Calculated properties

Y2MgIr4Sn3 (P-4m2) by DFT-r2SCAN → reflectance (450 nm) 47 %, reflectance (550 nm) 50 %, reflectance (633 nm) 47 %, reflectance (650 nm) 47 %
Au4Zn2AlSn (R-3m) by DFT-r2SCAN → states at the Fermi level 0.31 per eV per atom